Calculated properties

compound, case, functional, remark, ¹¹⁵In isotropic hyperfine constant [MHz], anisotropic ¹¹⁵In hyperfine interaction constant b (A∥ = a + 2b) [MHz]
bixbyite In2O3, "Hg on the In site, charge 0, spin 1/2, on the In site with 6 O at a mean 2.19 Å, about C2 symmetry, nucleus: In with 6 O at 2.13 to 2.23 Å, 2.21 Å from the atom with the most spin, mean of 2 alike", PBEsol on HSE06 geometries, the isotropic part lacks core polarization, -26.4, 1.33